DFT results

Within DFT-r2SCAN, Ge solute at the Σ9(114)[1-10] STGB in fcc Rh (one solute atom per 1.23 nm²) (remark: not checked against measurements; the host has moments that may be an artifact; the fracture surfaces are metastable) is found to have an E_seg^FS (substitutional site in bulk Rh → as-cleaved surface site, negative = bound) of -1.43 eV.
P at the CSL interface of Rh(111) with two graphene layers (one solute atom per 0.81 nm², matched at 13:16 surface cells, rotated by 13.9°, graphene strained by -1.6% and -1.6%) was studied in r2SCAN+rVV10 (remark: not checked against measurements; an idealized interface, with no sites tried inside the graphene; the host has moments that may be an artifact), where its E_seg,FS (solute, bulk Rh substitutional site to Rh fracture surface, negative if bound) equals -1.87 eV.
Within DFT-r2SCAN, Pd at the Rh/TiN coincidence phase boundary with (111) planes facing each other and Ti-terminated TiN (one solute atom per 1.00 nm², matched at 16:13 surface cells, rotated by 13.9°, TiN strained by -0.4% and -0.4%) (remark: not checked against measurements; an idealized interface, with no sites tried inside the TiN; the conductor would break within itself first) is found to have an E_seg,FS (solute, bulk Rh substitutional site to Rh fracture surface, negative if bound) of -0.48 eV.